DFT results

CaSiN2 [I-42d], (110) surface, 7.4 Å film by MS1 (remark: doubtful: it includes the strain energy of another functional's geometry) => specific surface energy 1.47 J/m²
Mg3ZnO4 [Imm2], (100) surface, 8.7 Å film by HISS => ionization potential 6.61 eV
GeIn$_3$O$_6$ [Cmc2$_1$], neutral Ge$_\text{In}$ center (5-fold site), 40-atom simulation cell, with respect to the elemental phases by hybrid DFT (HSE06) (remark: doubtful: it includes the strain energy of another functional's geometry) => formation enthalpy 0.46 eV
AgAl$_3$Ni$_2$ [P4/mmm] by DFT (LDA) => density of states N(E) averaged over approximately E$_F$ ± 0.4 eV 0.328 states/eV per atom
S$_7$Y$_5$ [C2/m], neutral S$_\text{i}$ center, S-rich case, periodic cell with 36 atoms by DFT (r2SCAN) => formation enthalpy -0.67 eV
Ag3NbS4 [P-43m], Zn substituting for Ag, 1 in 12 by hybrid DFT (HSE06) => a-axis lattice constant 6.105 Å, average distance from the dopant site to its 4 nearest neighbors 2.374 Å, volume change per atom -0.801 %
MnP-type platinum silicide, Bi$_\text{Pt}$ center, substituted fraction x = 1/16 by DFT (r2SCAN) => ΔE$_{sub}$ 5.39 eV
PdCuAl2 [Fm-3m], (110) surface, 12.7 Å film by DFT (PBEsol) => specific surface energy 1.28 J/m²
Ca$_2$InPd [P4/mmm], neutral H$_\text{i}$ center, 32-atom simulation cell, with respect to the elemental phases by vdW-DF-cx (remark: doubtful: it includes the strain energy of another functional's geometry) => formation enthalpy -0.50 eV
As$_5$In$_8$N$_3$ [I-4m2], Si$_\text{As}$ center (site 1 of 2), substituted fraction x = 1/10 by r2SCAN+SOC => density of states N(E) averaged over approximately E$_F$ ± 0.4 eV 0.200 states/eV per atom
MnRuIrGe [F-43m], (110) surface, 4.2 Å film by r2SCAN+rVV10 (remark: doubtful) => vacuum work function 4.54 eV
ordered LiGaSe$_{0.5}$S$_{1.5}$ [C2] by hybrid DFT (HSE06) => avg. distance from S to its 4 NNs 2.361 Å, avg. distance from Se to its 4 NNs 2.464 Å
VIr2Co [P4/mmm], neutral Ir vacancy, 32-atom cell, from the pure elements by hybrid DFT (HSE06) (remark: doubtful: it includes the strain energy of another functional's geometry) => formation enthalpy 3.51 eV
lead tetragermanate [C2] by DD-RSH-CAM => calculated largest gap near E$_F$ 6.473 eV, calculated ε(lowest unoccupied) − ε(highest occupied) 6.473 eV
Se$_5$TeZn$_6$ [P31m], neutral Te$_\text{Se}$ center (site 2 of 2), cell size N$_{atoms}$ = 36 by hybrid DFT (HSE06) => calculated largest gap near E$_F$ 2.179 eV, calculated ε(lowest unoccupied) − ε(highest occupied) 2.179 eV
C$_2$Ta$_3$Zn [P6$_3$/mmc], Zr$_\text{Ta}$ center (6-fold site), substituted fraction x = 1/24 by DFT (PBEsol) => ΔE$_{sub}$ -0.48 eV
SrCa3Zn [Cm], neutral Sr interstitial, 30-atom cell, from the pure elements by DFT (r2SCAN) => formation enthalpy 1.01 eV
ordered Hf$_{0.8}$Zr$_{0.2}$S$_2$ [C2/m] by r2SCAN+D3(BJ) => volume 22.3 A^3/atom
Cl$_4$FrK$_2$Rb [P2/m] by DFT (r2SCAN) => B$_0$ 17 GPa
ordered Hf$_{0.5}$Zr$_{0.5}$O$_2$ [Pmn2$_1$] by DFT (PBEsol) => optical transition energy (median) 8.240 eV, energy relative to the composition-weighted average of HfO$_2$ and ZrO$_2$ in their Pnma forms 0.869 meV/atom
CCrNNb(11-20) slab [R3m], slab thickness = 9.2 Å by PET-OMat-S (machine-learned potential) => specific surface energy 2.16 J/m²
LuNb$_2$ScSi$_2$ [P4mm] by HSE03 (remark: doubtful: it includes the strain energy of another functional's geometry) => energy relative to the composition-weighted average of ScNbSi and LuNbSi in their P4/nmm forms 4.550 meV/atom
Ag$_2$AuPt(11-20) slab [R-3m], slab thickness = 8.4 Å by DFT (r2SCAN) => specific surface energy 1.34 J/m²
ordered W$_{0.25}$Mo$_{0.75}$S$_{0.75}$Te$_{1.25}$ [Pm] by r2SCAN+rVV10 => a-axis lattice constant 5.843 Å, b 3.395 Å, unit cell dimension c 14.07 Å
AgCuF$_3$ [Pnma] by DFT (PBEsol) => a-axis lattice constant 5.542 Å, b 7.886 Å, unit cell dimension c 5.523 Å, crystal density 6.284 g/cm³, ⟨d$_{NN}$⟩ 2.085 Å
famatinite-type In$_{0.25}$Ga$_{0.75}$N, neutral F$_\text{i}$ center, 32-atom simulation cell, with respect to the elemental phases by DFT (LDA) (remark: doubtful: it includes the strain energy of another functional's geometry) => formation enthalpy 0.43 eV
Pt$_2$Si$_3$Y$_3$ [Cmcm] by optPBE-vdW (remark: doubtful: it includes the strain energy of another functional's geometry) => formation energy -1.10 eV atom⁻¹
Bi$_2$O$_5$Sr$_2$ [Pnma] by hybrid DFT (HSE06) => formation energy -1.95 eV atom⁻¹
Ge$_5$S$_4$Se$_8$Sn, 2D slab by hybrid DFT (HSE06) => calculated band gap 0.79 eV
BaLa3 [R-3m], (11-20) surface, 11.2 Å film by AM05 => specific surface energy 0.87 J/m²
CaNb2O6 [C2/m] by DFT (r2SCAN) (remark: doubtful) => m$_h$* (harmonic average over directions) 1.494 m_e
GaNi$_2$Zr, (110) slab, ca. 8 Å thick by DFT (LDA) => density of states N(E) averaged over approximately E$_F$ ± 0.2 eV 0.616 states/eV per atom